DFT results

HfN6NbTi2Zr2 [Amm2] / DFT-PBEsol / mean density of states in a window of roughly ±0.4 eV centred on EF 0.391 states/eV per atom / energy relative to the composition-weighted average of HfZrTiN3 and NbZrTiN3 in their I4mm forms 2.195 meV per atom
TiPt2S2Se4 [P3m1] / DFT-r2SCAN / mean density of states in a window of roughly ±0.4 eV centred on EF 0.231 states/eV per atom
ZrTiSi2 [Pmc21] / DFT-PBE / mean density of states in a window of roughly ±0.4 eV centred on EF 0.390 states/eV per atom
TiTaNi4 [F-43m] / vdW-DF-C09 / mean density of states in a window of roughly ±0.4 eV centred on EF 1.281 states/eV per atom / maximum local spin moment 0.001 μB
BaSrZrNbO6 [F-43m], neutral Sr-on-Ba antisite, 40-atom cell / DFT-PBE (remark: doubtful) / mean density of states in a window of roughly ±0.4 eV centred on EF 0.195 states/eV per atom
PtNiCuAl3 [P4mm], neutral Al-on-Cu antisite, 24-atom cell / DFT-PBEsol / mean density of states in a window of roughly ±0.4 eV centred on EF 0.307 states/eV per atom
MoNbS2Se2 [P-6m2], neutral Se_Mo center, 24-atom cell / optB88-vdW / mean density of states in a window of roughly ±0.4 eV centred on EF 0.569 states/eV per atom
TaWS3Se [P3m1], Sb substituting for S (site 3 of 6), 5.56% Sb / optB88-vdW / mean density of states in a window of roughly ±0.4 eV centred on EF 0.359 states/eV per atom
bcc Na / revPBE+D3 / mean density of states in a window of roughly ±0.4 eV centred on EF 0.485 states/eV per atom
NNbTa [P3m1] / SCAN / mean density of states in a window of roughly ±0.4 eV centred on EF 0.416 states/eV per atom
SnGe3 [P-4m2], neutral Li interstitial, 32-atom cell / SCAN / mean density of states in a window of roughly ±0.4 eV centred on EF 0.119 states/eV per atom
PtTe [R-3m], neutral V_Te center, 28-atom cell / r2SCAN+rVV10 / mean density of states in a window of roughly ±0.4 eV centred on EF 0.460 states/eV per atom
AsIn3P2 [P-3m1], Si_P center, 1 in 8 / DFT (LDA) / mean density of states in a window of roughly ±0.4 eV centred on EF 0.474 states/eV per atom
C2TaW [Pmm2] / DFT-PBEsol / mean density of states in a window of roughly ±0.4 eV centred on EF 0.570 states/eV per atom
WTe2, Br substituting for Te (site 1 of 2) in a sheet, 6.25% Br / DFT-PBE / mean density of states in a window of roughly ±0.4 eV centred on EF 0.203 states/eV per atom
LaPt5 [P6/mmm] / DFT-PBE / mean density of states in a window of roughly ±0.4 eV centred on EF 0.691 states/eV per atom
N6Nb2Ta3V [P3] / DFT-PBEsol / mean density of states in a window of roughly ±0.4 eV centred on EF 0.163 states/eV per atom
GdLaY10 [Cm] / DFT-r2SCAN / mean density of states in a window of roughly ±0.4 eV centred on EF 1.066 states/eV per atom / spin polarization ratio near the Fermi energy 1.52 % / maximum local spin moment 7.693 μB
PW [P-6m2] / PW91 / mean density of states in a window of roughly ±0.4 eV centred on EF 0.379 states/eV per atom
Na2HgSn [F-43m] / DFT-r2SCAN / mean density of states in a window of roughly ±0.4 eV centred on EF 0.136 states/eV per atom
BGa3P3Sb [Pmm2] / DFT (LDA) / mean density of states in a window of roughly ±0.4 eV centred on EF 0.077 states/eV per atom
Co2Ni3Al5 [Cmmm], neutral Ni-on-Al antisite (next to 6 Co and 2 Ni), 40-atom cell / r2SCAN+rVV10 / mean density of states in a window of roughly ±0.4 eV centred on EF 0.527 states/eV per atom
TiNbGe4 [F222], Ta substituting for Ti, 25% Ta / WC / mean density of states in a window of roughly ±0.4 eV centred on EF 0.374 states/eV per atom
Al5CuMoW [P4/mmm], Ge_Al center (next to 6 Al, 2 Cu, 2 Mo and 2 W), 10% Ge / DFT-PBE / mean density of states in a window of roughly ±0.4 eV centred on EF 0.244 states/eV per atom
TiPtSe2Te2 [Pm], P substituting for Se (next to 1 Pt and 2 Ti), 1 in 8 / rev-vdW-DF2 / mean density of states in a window of roughly ±0.4 eV centred on EF 0.291 states/eV per atom
GeNiSiZr [Pm], Sb_Si center (4-fold site), 25% Sb / DFT-r2SCAN / mean density of states in a window of roughly ±0.4 eV centred on EF 0.507 states/eV per atom
Mo5N8W3 [Pm] / DFT (LDA) / mean density of states in a window of roughly ±0.4 eV centred on EF 0.390 states/eV per atom
C5Si3Ta2 [P3m1], B_C center (site 5 of 5), 20% B / DFT (LDA) (remark: doubtful) / mean density of states in a window of roughly ±0.4 eV centred on EF 0.280 states/eV per atom
CoNi3Si8 [Cmmm] / DFT-r2SCAN / mean density of states in a window of roughly ±0.4 eV centred on EF 0.160 states/eV per atom
Al3In [I4/mmm] / DFT-r2SCAN / mean density of states in a window of roughly ±0.4 eV centred on EF 0.424 states/eV per atom
rock-salt InN, Si_N center, 25% Si / DFT-r2SCAN (remark: doubtful) / mean density of states in a window of roughly ±0.4 eV centred on EF 0.449 states/eV per atom
MgCu2-type Al2Sr [Fd-3m] / DFT (LDA) (remark: doubtful: the average over energy may be far from the value at the Fermi level itself, and can even change the other way) / mean density of states in a window of roughly ±0.4 eV centred on EF 0.563 states/eV per atom